{"compound": "TiU2Rb2Se6", "space_group": "C2/m", "method": "r2SCAN+rVV10", "occupied Ti 3d band center relative to the Fermi level [eV]": -2.12, "n(Se 4p) per atom summed over filled states": 4.6, "occupied Se 4p band center relative to the Fermi level [eV]": -3.18}
{"compound": "RhGeS3", "space_group": "P21/m", "method": "r2SCAN+rVV10", "occupied S 3p band center relative to the Fermi level [eV]": -3.87}